Calculated properties

Crystal  Case  Method  Remark  Result
RuO(MeCp) adsorbed on Ru(0001)  -  optB88-vdW//rev-vdW-DF2  the same calculation in rev-vdW-DF2 missed its lab check  formation energy (against Ru(s), CH4(g), H2O(g) and H2(g)) 5.21 eV
N_O in a-InGaZnO4  at an O site originally bonded to Ga at 1.92 Å, Zn at 2.00 Å, Ga at 2.11 Å, In at 2.25 Å, Fermi level at the conduction band minimum, against ½N2 and ½O2  HSE06  a learned potential made the glass; not checked against measurements, and a related check on crystals missed; a single hole may be bound too weakly; one site in one model  formation energy (charge 0) 4.89 eV